With r²SCAN, we obtain for AlTaO4 (space group Pbcn) a bulk modulus of 262 GPa.
With HSE, we obtain for SnCsBrF2 (space group Cm) a calculated band gap of 4.37 eV.
With r²SCAN, we obtain for PtCoHfMg (space group F-43m) a largest spin moment within a sphere of 1.55 μB.
With r2SCAN + spin-orbit coupling, we obtain for Lu4Te4O26S4 (space group P-1) a r2SCAN gap with the coupling of 4.20 eV.
With r²SCAN, we obtain for Pa3Fr4Si4O17 (space group C2/m) an energy of formation of -3.16 eV/atom.
With r2SCAN+rVV10, we obtain for C12H28N12O2 (space group P-1) a mean Bader charge (C) of 0.48 e, a mean Bader charge (H) of 0.11 e, a mean Bader charge (O) of -1.19 e and a mean Bader charge (N) of -0.55 e.
Calculations on InTi2Zr2 (space group I4/mmm) with r²SCAN yield an energy of formation of -0.12 eV/atom.
With r²SCAN, we obtain for Cu9Au2Ge (space group P4/mmm) a mean Bader charge (Cu) of 0.14 e, a mean Bader charge (Au) of -0.59 e and a mean Bader charge (Ge) of -0.08 e.
Calculations on Fe2(C2O4)(HPO4)2·2H2O (space group P-1) with r2SCAN+U+rVV10 yield an energy of formation of -1.62 eV/atom.
Calculations on Sc2MgRh (space group P4/mmm) with r²SCAN yield a colour CIELAB (L*) of 77, a colour CIELAB (a*) of -2, a colour CIELAB (b*) of 13 and a colour CIELAB (C*) of 14.
With r²SCAN, we obtain for SnTi4C2P (space group P-6m2) a mean Bader charge (Ti) of 1.57 e, a mean Bader charge (Sn) of -0.87 e, a mean Bader charge (C) of -2.04 e and a mean Bader charge (P) of -1.34 e.
Calculations on GaZn5Y6 (space group Cmmm) with r²SCAN yield a nearest neighbours (Y–Zn) of 3.04 Å and a nearest neighbours (Y–Ga) of 3.09 Å.